DFT results

We ran rev-vdW-DF2 on the band of the rock of AsH2 bonded to Ge (one mode per cell) at the reacting site after the step AsH3(g) → AsH2* + H* (at the two atoms of one dimer (bare Ge and bare Ge)) on Si(001)-2×1 with all other surface sites capped by H (simulation cell of 2.4 nm²) (remark: the product may have lower forms) and found that its harmonic wavenumber is 591 cm-1.
When Au at the Σ5 (310)[001] symmetric tilt grain boundary in fcc Cu (one solute atom per 0.81 nm²) is calculated with DFT-PBEsol (remark: only its sign in r2SCAN was checked against measurements), the Rice-Wang change in the work of separation per solute atom (negative if embrittling) (solute left where the cleavage finds it) is 0.15 eV.
We ran HSE06-D3(BJ)//r²SCAN+rVV10 with a ωB97M-V cluster correction on the etch step (*O)SiF3 + FNO(g) → *ONO + SiF4(g) (FNO breaking the last Si-O back bond; once the site has reacted with 1 HF) on a-SiO2 surface at a coverage of 4.1 F nm⁻² (Si site with initial Si-F bond lengths of 1.56, 1.57 and 1.57 Å and Si-O of 1.61 Å, cleavage of the 1.61 Å bond, 1.45 nm² surface cell) (remark: r2SCAN+rVV10 missed its lab check on barriers; a lower path may exist; one patch of a glass that a learned potential made; one site of one small amorphous model; the surface is metastable, as it has a lower form) and found that its activation barrier (from the adsorbed state) is 0.49 eV, its transition-state energy (relative to the separated reactants) is 0.32 eV and its reverse barrier (from the adsorbed products) is 0.56 eV.
When an I atom (bonded to Hf, and to Ru of the surface) of intact adsorbed HfI4 on Ru(0001), with a quarter layer of O in hcp hollows (2×2) (coverage 0.99 per nm²) is calculated with r²SCAN on r²SCAN+rVV10 geometries (remark: partly dissociated, with a bond stretched by over 18%; a bond of the surface opens), the Bader charge of I (ground state) is -0.37 e, the Bader charge of I (with the core hole, counting its charge) is 0.04 e and the adsorbate's gain of Bader electrons with the core hole (which overstates the charge transfer) is 0.71.
We ran DFT-r2SCAN on an O atom (bonded to 1 Ga and 2 Zn; 2.50 Å from the defect) at interstitial H (charge +1; as a hydroxyl; nearest metals Zn at 2.6 Å, In at 2.6 Å, In at 2.7 Å, Ga at 3.4 Å and Ga at 3.4 Å) in amorphous InGaZnO4 (cooled at 270 K/ps) (remark: such values missed their lab check; a learned potential made the glass) and found that its quadrupole coupling C_Q of ¹⁷O is 5.13 MHz and its field-gradient asymmetry η is 0.41.
We ran ωB97M-V/SMD//B3LYP-D4 with 12 explicit outer waters on the aqueous equilibrium [AuI2]⁻ + I⁻ ⇌ [AuI3]²⁻ (remark: this method missed its lab check; the method's mean absolute error on like measurements is 1.8 log units; a species often fell apart among outer waters) and found that its log10 of the binding constant at 25 °C is -4.9 and its standard Gibbs energy of reaction at 25 °C is 28.2 kJ/mol.
When an iron interstitial in aluminum nitride (atoms exchanged with reservoirs of the pure elements) is calculated with rev-vdW-DF2 with HSE06 band edges (remark: a lower state may be missing; not checked against measurements), the formation energy with Fermi level in mid gap is 6.16 eV and the most stable charge with Fermi level in mid gap is 1 e.
We ran RPBE on r²SCAN+rVV10 geometries on isolated Co atom on a suspended pristine InSe monolayer (remark: the same calculation in r2SCAN+rVV10 missed its lab check) and found that its binding energy (at its deepest site, against the free atom, positive if bound) is 2.59 eV and its energy relative to the free atom (at the transition state for passing through) is -1.46 eV.
We ran harmonic transition-state theory on RPBE//rev-vdW-DF2 on the surface reaction between MoBr4* and AlH2* giving AlH2Br* and MoBr3* on molybdenum (110) (remark: the barrier may be far too high, as the path may not begin at the reactant's lowest pose; only an estimate, as no saddle converged; a reactant or product has no intact minimum) and found that its log10 of the forward rate constant in s⁻¹ (200 °C, per site at unit coverages) is 8.6, its log10 of the forward rate constant in s⁻¹ (300 °C, per site at unit coverages) is 9.2 and its log10 of the forward rate constant in s⁻¹ (400 °C, per site at unit coverages) is 9.7.
We ran PBEsol on HSE06 geometries on the complex formed by fluorine replacing oxygen and a hydrogen interstitial in m-hafnia (charge +1, spin 1/2, on the O site with 3 Hf at a mean 2.08 Å, about C1 symmetry, nucleus: Hf with 7 O at 2.06 to 2.25 Å, 3.2 Å from the atom with the most spin) (remark: this charge is never the stable one) and found that its net spin on the atom (in its Voronoi cell) is 0.135 electrons.
We ran r²SCAN+rVV10 on H2 adsorbed on bare Pt(111) (coverage 0.94 per nm², intact) (remark: at best metastable, as a reacted form is lower in r2SCAN+rVV10) and found that its shortest nonbonded distance from adsorbate H to surface Pt is 2.53 Å and its largest change in H-H bond length on adsorption is 0.009 Å.
We ran DFT-r2SCAN on interstitial F in amorphous Ga-Zn oxide (Ga:Zn = 1:1) (at a site where it rests at charge -1 as a fluoride ion, with F bonded to Zn at 1.87 Å, Zn at 2.02 Å, Fermi level at the conduction band minimum, against ½F2) (remark: a learned potential made the glass; not checked against measurements; one site in one model) and found that its formation energy (charge -1) is -3.98 eV.
When the reaction Ti(N(CH3)2)N* → TiN* + N(CH3)2* on N/Ti-terminated TiN(100) is calculated with rev-vdW-DF2, the Ti-N distance in the transition state (breaking bond) is 2.96 Å, the magnitude of the transition state's imaginary frequency (rigid slab) is 133 cm-1, the net Bader charge on the adsorbate in the transition state is -0.55 e and the zero-point correction to the forward barrier is -0.04 eV.
We ran HSE06 (partly with r²SCAN force constants) + T-matrix and Boltzmann transport on aluminum replacing gallium in monoclinic gallium(III) oxide (Ga(tet) site, uncharged defect, mean over crystallographic directions) (remark: the same calculation in r2SCAN missed its lab check) and found that its lattice thermal conductivity at 300 K (1e17 defects/cm³) is 16.2 W/(m K), its lattice thermal conductivity at 300 K (1e18 defects/cm³) is 16.2 W/(m K), its lattice thermal conductivity at 300 K (1e19 defects/cm³) is 16.2 W/(m K), its lattice thermal conductivity at 300 K (1e20 defects/cm³) is 15.7 W/(m K) and its lattice thermal conductivity at 300 K (1e21 defects/cm³) is 12.9 W/(m K).
When Cu on Al's site in α-Al2O3 in R-3c (charge +1, spin 1/2, about C1 symmetry, nucleus: O with 1 Cu at 1.89 Å and 3 Al at 1.90 to 2.03 Å, 1.89 Å from the atom with the most spin) is calculated with r²SCAN on HSE06 geometries, the quadrupole coupling eQVzz/h of ¹⁷O is -7.46 MHz and the net spin on the atom (in its Voronoi cell) is -0.026 electrons.
We ran HSE06-D3(BJ)//r²SCAN+rVV10 on a full inhibitor layer of butyltrihydroxysilane (bound by Si(nBu)(OH)3 + NH2* → SiC4H11O3* + NH3) on amorphous Si3N4 with 4.3 NH2 and 4.3 NH per nm² (1.16 nm² cell, 3.4 molecules per nm²) (remark: r2SCAN+rVV10 missed its lab check on layers' densities and losses; one patch of a glass that a learned potential made; the slab has a lower form) and found that its mean reaction energy per molecule is -1.59 eV and its reaction energy of putting back the most weakly held molecule is -1.65 eV.
When a Pca21 HfO2(001) capacitor with VO2-terminated SrVO3(001) electrodes under short-circuit boundary conditions (8 cation planes thick, cubic perovskite SrVO3 strained to fit the film, abrupt single-domain model, polarization counted from cubic fluorite, at the interface that the polarization points toward) is calculated with r²SCAN+rVV10 (remark: not checked against measurements; the electrode is strained by up to 7.2%; an electrode reconstructed), the areal density of contacts from the film's Hf to the electrode's V is 30.6 per nm², the shortest length of contacts from the film's Hf to the electrode's V is 2.99 Å, the mean length of contacts from the film's Hf to the electrode's V is 3.29 Å, the areal density of contacts from the film's Hf to the electrode's Sr is 7.6 per nm², the shortest length of contacts from the film's Hf to the electrode's Sr is 4.14 Å and the mean length of contacts from the film's Hf to the electrode's Sr is 4.16 Å.
We ran PBEsol on rescaled r²SCAN geometries on interstitial F in TiSi2 in Fddd (under 1 bar of F2, if no compound forms) (remark: not checked against measurements) and found that its log10 of the solubility in F atoms per host atom (100 °C) is -5.8, its log10 of the solubility in F atoms per host atom (400 °C) is -5.0 and its log10 of the solubility in F atoms per host atom (800 °C) is -4.5.
We ran CCSD(T)//ωB97X-D3(BJ) on gaseous 1,3,5-C6H3F3 (name: 1,3,5-trifluorobenzene) (remark: the ion is at best metastable) and found that its adiabatic electron affinity is -0.56 eV.